Calculated properties

Calculations on CuRhSi₂Ti (space group I4̄m2, tetragonal) with PET-OMat-S (machine-learned potential) yield a bulk modulus B0 of 160 GPa. With PBEsol, we obtain for AgBiZn (space group C2/m, monoclinic) an average volume per atom of 21.8 Å^3/atom. Calculations on Al₂LaMgZn₂ (space group P3̄m1, trigonal) with MS2 yield a density of states within about 0.2 eV of the Fermi energy of 0.449 states/eV per atom. Calculations on NbSSe₃W (space group P3m1, trigonal) (pressurized to 2 GPa) with optB88-vdW yield a density of states within about 0.2 eV of the Fermi energy of 0.477 states/eV per atom. With HSE06, we obtain for RbHS (space group Cmcm) (+1% biaxial strain in the (001) plane) a calculated energy gap of 4.19 eV. With PBEsol, we obtain for Ca₂Cl₃O₂ (space group C2/m, monoclinic) (-2% uniaxial strain parallel to [100]) a density of states within about 0.2 eV of the Fermi energy of 0.620 states/eV per atom, an energy difference ΔE with respect to the unstrained lattice of 0.601 meV/atom and a σ (uniaxial, tension positive) of -0.403 GPa. Calculations on HfLi₂Zn₃ (space group P4/mmm, tetragonal) with r²SCAN yield an average volume per atom of 15.4 Å^3/atom. With SevenNet-0 (machine-learned potential), we obtain for HfPd₆Zn (space group P4/mmm, tetragonal) ((001) biaxial strain, ε = +1.5%) a frequency of the lowest Γ-point optical mode (negative values denote imaginary frequencies) of 74.44 cm^-1. With r²SCAN, we obtain for GaO (gallium monoxide) (space group Immm, orthorhombic) (ε_biax = +4.5% in the (001) plane, all other strains zero) a calculated energy gap of 1.54 eV. Calculations on CoIrGe2 (space group Pmn21) with PET-MAD-S 1.6 (machine-learned potential) yield a frequency of the lowest Γ-point optical mode (negative values denote imaginary frequencies) of 88.94 cm^-1. Calculations on LaNiSn (space group P6₃/mmc, hexagonal) with HSE06 yield a bulk modulus B0 of 65 GPa. Calculations on SSe₃SnTa (space group P3m1, trigonal) (sheared by +4.5% between the [112̄0] and [11̄00] axes) with HSE06+D3(BJ) yield a calculated energy gap of 0.00 eV. Calculations on GaAlIn2As4 (space group P2/m) with LDA (remark: doubtful: it includes the strain energy of another functional's geometry) yield a formation enthalpy of -0.06 eV per atom. Calculations on Ba₂CaSe₃ (space group P3̄m1, trigonal) with r²SCAN yield a bulk modulus B0 of 42 GPa. With PBEsol, we obtain for CaGeSi₃ (space group Fmm2, orthorhombic) a calculated energy gap of 0.00 eV. Calculations on Hg4ZnSe2Te3 (space group Imm2) with PET-OMat-S (machine-learned potential) yield a formation enthalpy of -0.24 eV per atom.